| formula | symmetry | case | theory | remark | result |
|---|---|---|---|---|---|
| Ti4N2O5 | I4cm, tetragonal | - | hybrid DFT (HSE06) | - | ρ 4.697 g/cm³; average nearest-neighbour interatomic distance 1.982 Å; a-axis lattice constant 9.497 Å; c-axis lattice parameter 9.390 Å; mean first-shell distance at the Ti site 2.046 Å |
| caesium orthovanadate | Imm2, orthorhombic | - | hybrid DFT (HSE06) | - | theoretical energy gap 4.99 eV |
| ordered Zn0.25Hg0.75P2 | C2/m, monoclinic | +0.75% biaxial strain in the (100) plane | rVV10 | doubtful: a label or description may not fit the structure that was computed | density of states N(E) averaged over approximately EF ± 0.4 eV 0.176 states/eV per atom; strain energy per atom 0.512 meV per atom; average in-plane stress (tensile positive) 0.553 GPa |
| Cu6Pd2AuPt3 | I4mm, tetragonal | -1.5% biaxial strain in the (100) plane | DFT (PBEsol) | - | strain energy per atom 4.783 meV per atom; average in-plane stress (tensile positive) -3.803 GPa |
| Ta3In2Te6 | R32 | - | DFT (PBEsol) | - | density of states N(E) averaged over approximately EF ± 0.4 eV 0.428 states/eV per atom |
| Zn2Ir3 | R-3m, rhombohedral | - | PET-OMat-S (machine-learned potential) | without LO-TO splitting | top zone-centre optical mode 233 cm-1 |
| C6H6Se6 | P21/c | - | optPBE-vdW | doubtful: it includes the strain energy of another functional's geometry | formation energy from the elements 0.21 eV atom⁻¹ |
| VBaSe2H | P4/mmm, tetragonal | - | DFT (r2SCAN) | not the ground state | formation energy from the elements -1.16 eV atom⁻¹ |